First-principles data

Formula & Symmetry & Functional & Remark & Net magnetic moment [μB/atom] \\
\hline
Ta2MoS6 & P63/mcm & GGA-PBE & - & 0.0 \\
RbCr2OSe2 & P4/mmm & r²SCAN+rVV10 & - & 0.0 \\
MnV2O7 & C2 & r²SCAN+U & - & 0.0 \\
Mn4SnTe2 & P4/nmm & r²SCAN+rVV10 & - & 0.0 \\
TlHg2GaTe4 & I-42m & r²SCAN+rVV10 & - & 0.0 \\
Pb6As2S11 & P-3 & r²SCAN+rVV10 & - & 0.0 \\
CsNiO2 & C2/c & r²SCAN+U & - & 0.0 \\
Nb2BC & Cmcm & r²SCAN & - & 0.0 \\
SiBr2F2 & Fdd2 & rev-vdW-DF2 & - & 0.0 \\
NaHgVO4 & Cmcm & r²SCAN & - & 0.0 \\
HfRuGe & P-62m & r²SCAN & - & 0.0 \\
Cr2TaO6 & Pbcn & r²SCAN+U+rVV10 & - & 0.6 \\
Ca2IrH5 & P4/nmm & GGA-PBE & - & 0.0 \\
KNpO4 & I4mm & r²SCAN & - & 0.0 \\
LuYNCl3 & P21/m & HSE & - & 0.0 \\
YAsS & Pnma & r²SCAN+rVV10 & - & 0.0 \\
Ho3Ni3Ga & Cmcm & r²SCAN & 4f moments left out & 0.0 \\
Zr6Ta3Mo2C9 & I4/mmm & r²SCAN & - & 0.0 \\
Li2MnSe2Cl & P-3m1 & r²SCAN & the magnetic order is undecided & 0.7 \\
BaMn2P2 & I4/mmm & r²SCAN+rVV10 & - & 0.0 \\
Cs2RbInCl6 & R3 & r²SCAN+rVV10 & - & 0.0 \\
NaLu2TaO4F4 & I-42m & r²SCAN & - & 0.0 \\
Ca3Al2Si2B12 & I4/mmm & r²SCAN & - & 0.0 \\
KTlO & C2/m & rev-vdW-DF2 & - & 0.0 \\